According to r²SCAN+D3(BJ), C20H10F8O4 in P-1, no. 2 has a calculated band gap of 2.51 eV.
According to HSE06, La1 O4 Ta1 in Cmc2_1, no. 36 (+2.25% [001]/[100] shear strain) has a calculated band gap of 4.96 eV.
According to LDA, β1-Cu3Al in Fm-3m, no. 225 (+1% strain along the [111] axis, no transverse cell relaxation) has a calculated band gap of 0.00 eV.
According to HLE16, Cs2 Hg1 K2 Sb2 in R-3m, no. 166 has a calculated band gap of 1.76 eV.
According to HSEsol, C10H6Se2 in P-1, no. 2 ((001)-plane biaxial strain: +2%) has a calculated band gap of 3.14 eV.
At the HSE06 level, Ge1 Pb6 Si5 in P3m1, no. 156 (same cell size and shape as Sn6GeSi5) shows a calculated band gap of 0.00 eV.
According to r2SCAN, Au2 V1 in Cmcm, no. 63 ((001)-plane biaxial strain: -1%) has a calculated band gap of 0.00 eV.
At the PBEsol+SOC level, MnRu2Li in Fm-3m (remark: not the ground state) shows a calculated band gap of 0.00 eV.